Calculated properties

## BiSbTe$_3$ (P2/m, no. 10), Nb$_\text{Bi}$ defect, alloy with ordered site occupancies
HSE06 results
minimum Nb–Te interatomic distance in charge state -1: 2.86 Å
Nb off-site displacement, q = -1: 0.20 Å